MACE-MPA-0 (machine-learned potential) gives Cu₅Ge (space group R32, rhombohedral) (remark: without LO-TO splitting) a highest zone-center phonon of 227 cm⁻¹.